CH3C(O)NC adsorbed on the Ru(0001) surface was studied in RPBE//rev-vdW-DF2 (remark: the same calculation in rev-vdW-DF2 missed its lab check), where its formation energy (against CH4(g), NH3(g), H2O(g) and H2(g)) equals 4.35 eV.